Simulation summary

C38H24Co2N6O10 (P-1) by r2SCAN+rVV10 → second-order elastic constant C24 -10.2 GPa, second-order elastic constant C25 4.4 GPa, second-order elastic constant C26 11.9 GPa, second-order elastic constant C34 7.6 GPa, second-order elastic constant C35 37.4 GPa, second-order elastic constant C36 12.5 GPa
Ca3BiAs (Pmmn, no. 59) by r2SCAN+rVV10 → second-order elastic constant C44 24.3 GPa, second-order elastic constant C55 35.4 GPa, second-order elastic constant C66 26.7 GPa